At the SCAN level, Mg2Sc2O5 in P6_3/mmc, hexagonal shows a formation energy of -3.4 eV/atom. According to MACE-MPA-0+D3(BJ) (machine-learned potential), BaBi2ZrO6 in R3, rhombohedral has a formation energy of -2.4 eV/atom.